Relaxed structures from a DFT study of a regular Si-O bond near the interface of monoclinic HfO2(001) on amorphous SiO2

They can include metastable forms and reference structures, such as a clean host or a free molecule. Learned potentials proposed many of the starting structures, and made any amorphous part.

A reaction's end (HHf50O178Si39, net moment 1 μB), relaxed in HSE06:
268
Lattice="11.4649 0 0 0.1224 11.5557 0 0 0 26.6217" pbc="T T T"
O 10.503 1.829 0.111
O 0.533 4.079 0.057
O 2.883 8.643 0.094
O 7.946 8.835 0.108
O 3.459 11.323 0.097
O 1.185 6.735 0.215
O 6.162 4.151 0.315
O 2.787 2.298 0.518
O 9.641 5.295 0.528
O 0.594 9.307 0.515
O 7.461 0.258 0.624
Hf 5.694 11.405 0.682
O 5.459 7.019 0.76
Hf 3.551 6.783 0.951
Hf 10.004 9.014 0.976
Hf 0.79 2.232 1.227
Hf 7.763 4.487 1.255
Hf 9.128 0.789 1.411
Hf 4.731 3.193 1.396
Hf 0.134 5.586 1.589
Hf 2.411 10.098 1.556
Hf 6.826 7.992 1.679
O 1.201 0.315 1.783
O 8.317 2.685 1.82
O 3.622 4.904 1.764
O 5.859 9.732 1.891
O 10.634 7.352 2.009
O 5.475 1.449 2.366
O 10.132 10.69 2.402
O 0.913 3.775 2.547
O 7.748 6.167 2.467
O 3.289 8.355 2.57
O 10.827 1.745 2.743
O 8.621 8.667 2.722
O 6.309 4.018 2.832
O 1.679 6.269 2.827
O 3.86 10.961 2.788
O 3.548 2.853 3.23
O 10.33 5.115 3.231
O 8.148 0.557 3.287
O 1.253 9.737 3.273
O 5.892 7.58 3.493
Hf 0.22 0 3.657
Hf 7.151 2.29 3.692
Hf 2.625 4.618 3.699
Hf 9.499 6.968 3.713
Hf 4.841 9.348 3.749
Hf 3.975 1.053 4.034
Hf 1.774 7.931 4.134
Hf 8.671 10.299 4.102
Hf 10.863 3.352 4.161
Hf 6.321 5.689 4.18
O 1.942 0.789 4.414
O 8.861 3.037 4.513
O 4.326 5.388 4.484
O 6.66 10.029 4.462
O 11.231 7.557 4.569
O 5.867 1.316 5.038
O 10.55 10.554 5.049
O 1.311 3.637 5.104
O 8.222 5.931 5.121
O 3.648 8.25 5.161
O 11.16 1.467 5.34
O 6.611 3.778 5.39
O 2.073 6.075 5.417
O 8.96 8.384 5.374
O 4.384 10.72 5.351
O 3.601 2.045 5.904
O 1.369 8.97 5.921
O 8.286 11.298 5.926
O 10.504 4.382 5.96
O 5.962 6.593 6.052
Hf 1.6 1.737 6.287
Hf 8.488 4.055 6.35
Hf 10.859 8.619 6.344
Hf 6.288 10.96 6.297
Hf 3.935 6.356 6.379
Hf 9.909 0.418 6.714
Hf 5.323 2.751 6.721
Hf 3.112 9.654 6.747
Hf 0.779 5.064 6.791
Hf 7.706 7.347 6.794
O 2.143 11.444 7.043
O 8.976 2.235 7.136
O 4.372 4.532 7.145
O 6.721 9.122 7.105
O 11.321 6.855 7.239
O 10.883 10.276 7.646
O 6.212 1.048 7.66
O 1.655 3.352 7.715
O 8.576 5.653 7.772
O 4.006 7.956 7.768
O 4.791 10.516 7.933
O 0.109 1.287 7.95
O 7.027 3.622 7.996
O 2.455 5.913 8.042
O 9.36 8.189 8.034
O 8.832 0.079 8.52
O 4.285 2.429 8.539
O 2.014 9.299 8.508
O 11.161 4.705 8.62
O 6.671 7.032 8.681
Hf 7.916 1.869 8.904
Hf 5.673 8.803 8.941
Hf 1.094 11.11 8.876
Hf 3.328 4.204 8.976
Hf 10.237 6.509 9.07
Hf 4.707 0.594 9.287
Hf 0.164 2.89 9.376
Hf 7.105 5.203 9.439
Hf 9.383 9.829 9.36
Hf 2.496 7.551 9.456
O 2.712 0.254 9.667
O 7.397 9.534 9.729
O 9.642 2.435 9.872
O 5.1 4.889 9.864
O 0.533 7.099 9.925
O 11.261 10.131 10.202
O 6.592 0.84 10.255
O 2.025 3.177 10.307
O 8.967 5.373 10.399
O 4.431 7.733 10.392
O 0.471 0.989 10.549
O 7.342 3.287 10.533
O 5.144 10.225 10.514
O 2.838 5.597 10.637
O 9.7 7.91 10.731
O 4.323 1.618 11.068
O 2.116 8.828 11.108
O 8.975 10.947 11.138
O 11.257 3.865 11.255
Hf 2.326 1.205 11.527
O 6.72 6.114 11.518
Hf 9.222 3.622 11.588
Hf 4.714 5.918 11.628
Hf 7.067 10.453 11.603
Hf 0.121 8.244 11.712
Hf 6.134 2.195 11.796
Hf 10.761 11.528 11.832
Hf 3.858 9.46 11.9
Hf 1.558 4.587 12.034
O 3.028 11.134 12.344
Hf 8.416 7.026 12.388
O 7.527 8.753 12.374
O 5.014 3.851 12.492
O 1.467 6.865 12.574
O 11.02 9.831 12.709
O 9.639 1.643 12.799
O 2.546 2.885 12.847
O 7.208 0.667 12.879
O 7.619 3.065 13.041
O 4.009 7.7 12.998
O 9.352 4.939 13.088
O 5.462 10.502 13.085
O 0.697 0.643 13.152
O 10.489 7.064 13.175
O 3.291 5.383 13.272
Si 4 3.101 13.544
O 4.782 1.593 13.601
Si 8.251 1.699 13.646
Si 2.721 6.874 13.59
O 0.474 4.772 13.654
Si 10.589 5.576 13.938
Si 5.037 0.046 14.235
O 1.606 9.809 14.267
O 8.08 6.924 14.367
Si 0.83 11.268 14.464
O 3.897 3.511 15.057
O 2.307 7.395 15.066
O 3.93 11.041 15.076
O 10.792 11.008 15.061
O 8.198 1.675 15.268
O 6.138 0.246 15.385
O 10.411 5.379 15.538
Si 1.618 8.788 15.537
O 8.971 9.099 15.564
O 1.519 0.391 15.713
Si 8.233 7.653 15.777
O 11.539 8.637 15.961
Si 10.36 9.763 16.014
Si 6.891 1.381 16.234
H 11.05 2.51 16.242
Si 2.905 11.113 16.303
O 6.001 2.734 16.437
O 6.777 7.851 16.423
Si 4.608 3.576 16.491
O 2.461 9.585 16.679
O 4.776 5.15 16.784
O 9.035 6.881 16.985
Si 10.261 5.838 17.077
O 3.533 2.958 17.513
O 10.243 10.314 17.51
O 3.412 0.313 17.569
O 0.161 6.551 17.572
O 7.208 0.772 17.695
O 4.582 7.702 17.66
Si 6.09 8.31 17.791
Si 4.205 6.144 17.934
O 6.324 9.895 17.881
O 2.627 5.99 18.13
O 10.021 4.675 18.223
Si 3.081 1.682 18.374
O 1.509 1.703 18.704
Si 7.039 11.08 18.717
Si 1.207 6.361 18.778
Si 10.071 10.583 19.077
O 6.66 7.688 19.189
O 4.98 5.657 19.262
O 10.747 0.373 19.449
O 8.475 10.691 19.374
O 1.332 7.713 19.633
O 3.984 1.723 19.694
Si 10.717 4.374 19.689
O 0.659 5.176 19.727
Si 0.392 1.464 19.854
O 10.755 9.385 19.929
O 5.96 11.388 19.875
O 11.027 2.83 19.995
Si 6.146 6.428 20.058
O 7.383 5.446 20.325
Si 0.734 8.914 20.501
O 1.827 10.119 20.459
Si 4.827 0.784 20.689
O 9.797 4.856 20.932
O 1.19 0.994 21.205
O 5.837 1.716 21.52
O 5.468 6.824 21.485
Si 8.331 5.008 21.556
Si 2.205 11.232 21.588
O 3.809 11.542 21.555
O 5.231 4.197 21.994
O 0.559 8.473 22.054
O 7.753 3.59 22.152
Si 6.252 3.001 22.379
Si 5.038 5.702 22.569
O 8.298 6.188 22.689
O 1.724 10.601 23.023
O 3.546 5.825 23.109
Si 0.755 9.327 23.411
O 6.064 2.474 23.907
O 6.005 5.84 23.856
Si 7.4 6.607 23.988
O 10.785 9.807 23.952
O 10.143 0.692 24.337
O 7.125 8.169 24.253
O 11.243 2.976 24.424
O 1.712 4.67 24.365
O 8.29 10.407 24.497
O 3.536 1.429 24.594
Si 3.22 5.17 24.562
O 1.342 8.404 24.6
O 10.715 5.491 24.763
Si 9.816 10.758 24.804
Si 4.812 2.429 24.905
O 4.144 3.886 24.933
Si 0.337 4.35 25.07
Si 11.102 1.604 25.214
O 8.153 6.027 25.303
Si 7.283 9.411 25.296
O 1.138 1.072 25.682
O 3.449 6.213 25.713
O 5.955 10.197 25.718
Si 9.691 6.207 25.779
Si 2.773 1.094 25.987
O 10.15 7.711 26.015
Si 1.385 8.214 26.197
O 5.214 1.828 26.375
O 9.979 10.755 26.42

A reaction's end (HHf50O178Si39, net moment 1 μB), relaxed in HSE06:
268
Lattice="11.4649 0 0 0.1224 11.5557 0 0 0 26.6217" pbc="T T T"
O 10.497 1.832 0.111
O 0.524 4.088 0.06
O 2.879 8.656 0.089
O 7.938 8.838 0.099
O 3.457 11.333 0.104
O 1.19 6.742 0.217
O 6.156 4.163 0.316
O 2.781 2.31 0.521
O 9.622 5.307 0.516
O 0.589 9.312 0.52
O 7.461 0.262 0.621
Hf 5.693 11.411 0.673
O 5.456 7.028 0.756
Hf 3.548 6.793 0.938
Hf 9.995 9.023 0.974
Hf 0.782 2.24 1.231
Hf 7.755 4.498 1.259
Hf 9.121 0.802 1.417
Hf 4.724 3.205 1.401
Hf 0.124 5.597 1.59
Hf 2.403 10.107 1.562
Hf 6.817 8.008 1.68
O 1.195 0.326 1.789
O 8.308 2.696 1.823
O 3.609 4.918 1.758
O 5.842 9.744 1.885
O 10.624 7.363 2.008
O 5.466 1.458 2.37
O 10.123 10.702 2.401
O 0.902 3.787 2.546
O 7.737 6.181 2.465
O 3.277 8.362 2.569
O 10.819 1.755 2.746
O 8.611 8.682 2.72
O 6.298 4.03 2.833
O 1.658 6.279 2.838
O 3.844 10.97 2.801
O 3.54 2.868 3.234
O 10.314 5.126 3.225
O 8.141 0.572 3.289
O 1.24 9.748 3.277
O 5.887 7.6 3.494
Hf 0.207 0.011 3.665
Hf 7.139 2.302 3.696
Hf 2.616 4.635 3.701
Hf 9.489 6.983 3.715
Hf 4.831 9.363 3.755
Hf 3.962 1.066 4.04
Hf 1.763 7.945 4.141
Hf 8.657 10.314 4.109
Hf 10.854 3.366 4.162
Hf 6.311 5.704 4.179
O 1.928 0.799 4.423
O 8.85 3.048 4.515
O 4.314 5.417 4.476
O 6.643 10.06 4.457
O 11.22 7.57 4.58
O 5.855 1.334 5.046
O 1.302 3.657 5.099
O 8.21 5.954 5.116
O 10.537 10.573 5.058
O 3.635 8.273 5.163
O 11.147 1.488 5.35
O 6.597 3.795 5.389
O 2.066 6.099 5.428
O 8.949 8.41 5.371
O 4.369 10.739 5.362
O 3.59 2.053 5.909
O 1.358 9.001 5.928
O 8.269 11.318 5.931
O 10.492 4.406 5.954
O 5.95 6.606 6.051
Hf 1.59 1.755 6.291
Hf 6.269 10.999 6.302
Hf 8.476 4.054 6.353
Hf 3.928 6.377 6.382
Hf 10.847 8.647 6.351
Hf 9.88 0.45 6.733
Hf 5.31 2.775 6.73
Hf 0.764 5.086 6.787
Hf 7.693 7.375 6.787
Hf 3.101 9.679 6.757
O 4.325 4.538 7.12
O 6.699 9.155 7.082
O 2.14 11.472 7.076
O 8.95 2.249 7.15
O 11.338 6.893 7.257
O 6.184 1.071 7.682
O 1.635 3.373 7.7
O 10.868 10.301 7.669
O 8.575 5.672 7.758
O 3.988 7.983 7.766
O 0.091 1.298 7.963
O 7.011 3.634 7.987
O 9.353 8.21 8.028
O 4.773 10.553 7.953
O 2.441 5.934 8.07
O 8.812 0.11 8.537
O 1.997 9.321 8.535
O 4.265 2.465 8.556
O 11.147 4.729 8.601
O 6.673 7.087 8.654
Hf 5.681 8.855 8.921
Hf 1.091 11.149 8.906
Hf 7.86 1.879 8.967
Hf 3.304 4.224 8.981
Hf 10.231 6.526 9.072
Hf 4.69 0.638 9.327
Hf 0.111 2.904 9.353
Hf 7.142 5.233 9.392
Hf 9.402 9.857 9.359
Hf 2.473 7.576 9.452
O 2.695 0.292 9.722
O 7.403 9.575 9.705
O 9.585 2.51 9.825
O 5.08 5.024 9.752
O 0.547 7.033 9.987
O 11.286 10.146 10.231
O 6.537 0.844 10.297
O 1.956 3.226 10.282
O 8.964 5.438 10.4
O 4.421 7.796 10.368
O 5.141 10.247 10.541
O 0.455 1.029 10.583
O 7.175 3.451 10.553
O 2.854 5.603 10.717
O 9.738 7.957 10.706
O 4.301 1.694 11.116
O 2.11 8.803 11.145
O 9.002 10.972 11.128
O 11.149 3.877 11.208
O 6.745 6.202 11.433
Hf 4.795 6.025 11.479
Hf 2.348 1.256 11.581
Hf 9.069 3.529 11.595
Hf 7.094 10.452 11.599
Hf 0.126 8.267 11.728
Hf 6.143 2.213 11.882
Hf 1.344 4.656 11.908
Hf 3.869 9.457 11.913
Hf 10.765 11.549 11.868
Hf 8.473 7.015 12.316
O 7.631 8.759 12.321
O 3.066 11.139 12.349
O 4.968 4.067 12.518
O 1.467 6.83 12.623
O 11.032 9.847 12.749
O 2.497 3.089 12.791
O 7.233 0.566 12.94
O 9.639 1.638 12.865
O 3.987 7.594 12.972
O 9.256 4.926 13.074
O 10.502 7.015 13.117
O 5.526 10.216 13.142
O 0.755 0.677 13.166
O 7.53 3.025 13.221
Si 3.717 3.863 13.521
O 0.388 4.712 13.619
O 4.858 1.183 13.699
Si 8.236 1.635 13.694
O 3.161 5.354 13.725
Si 2.683 6.901 13.66
Si 10.512 5.528 13.912
O 8.147 6.974 14.325
O 1.634 9.816 14.299
H 4.499 1.806 14.36
Si 5.302 11.242 14.358
Si 0.93 11.311 14.482
O 4.045 3.197 14.934
O 2.296 7.442 15.122
O 10.91 11.088 15.138
O 4.084 10.662 15.225
O 8.222 1.554 15.323
O 10.385 5.37 15.524
O 8.958 9.209 15.509
O 6.395 11.523 15.502
O 1.753 0.416 15.645
Si 1.558 8.805 15.576
Si 8.28 7.726 15.717
O 11.467 8.633 15.92
Si 10.356 9.824 16.005
Si 6.943 1.203 16.288
Si 2.985 11.003 16.343
Si 4.622 3.411 16.448
O 6.812 7.876 16.361
O 5.98 2.525 16.457
O 4.714 5.006 16.652
O 2.322 9.58 16.782
O 9.107 6.989 16.939
Si 10.279 5.885 17.048
O 3.488 2.842 17.426
O 0.217 6.544 17.529
O 10.217 10.322 17.518
O 3.497 0.215 17.599
O 4.622 7.575 17.571
O 7.254 0.673 17.778
Si 4.23 6.022 17.845
Si 6.112 8.23 17.75
O 6.298 9.811 17.952
O 2.659 5.913 18.116
O 10.011 4.737 18.207
Si 3.096 1.589 18.362
O 1.522 1.57 18.68
Si 1.244 6.34 18.752
Si 7.042 10.98 18.785
O 5.06 5.494 19.123
O 6.691 7.556 19.115
Si 10.068 10.531 19.097
O 8.476 10.569 19.436
O 10.712 0.337 19.489
O 1.399 7.689 19.613
O 4.017 1.703 19.666
Si 10.721 4.373 19.653
O 0.661 5.176 19.706
Si 0.383 1.424 19.831
O 11.053 2.817 19.886
O 10.8 9.327 19.896
O 5.96 11.326 19.928
Si 6.158 6.305 19.98
O 7.397 5.35 20.309
Si 0.78 8.883 20.485
O 1.846 10.113 20.453
Si 4.835 0.767 20.696
O 9.814 4.8 20.926
O 1.175 0.99 21.198
O 5.415 6.736 21.363
O 5.858 1.697 21.514
O 3.673 0.007 21.564
Si 8.349 4.969 21.554
Si 2.197 11.233 21.587
O 5.231 4.156 21.991
O 0.591 8.454 22.041
O 7.767 3.569 22.185
Si 6.263 2.974 22.389
Si 5.027 5.674 22.522
O 8.308 6.187 22.646
O 1.714 10.599 23.017
O 3.543 5.808 23.084
Si 0.751 9.318 23.399
O 6.008 5.873 23.788
O 6.064 2.447 23.913
Si 7.411 6.62 23.945
O 10.772 9.799 23.919
O 7.138 8.181 24.225
O 10.156 0.689 24.329
O 11.241 2.981 24.427
O 1.718 4.666 24.372
O 8.289 10.417 24.488
O 3.529 1.439 24.6
Si 3.227 5.174 24.551
O 1.331 8.409 24.6
O 10.723 5.501 24.76
Si 9.82 10.755 24.79
Si 4.809 2.431 24.908
O 4.161 3.897 24.919
Si 0.338 4.355 25.072
Si 11.1 1.607 25.216
O 8.158 6.032 25.258
Si 7.284 9.416 25.283
O 1.135 1.077 25.688
O 3.456 6.227 25.694
O 5.955 10.203 25.706
Si 9.685 6.214 25.765
Si 2.768 1.103 25.995
O 10.146 7.717 26.011
Si 1.381 8.223 26.199
O 5.208 1.837 26.381
O 9.983 10.751 26.406
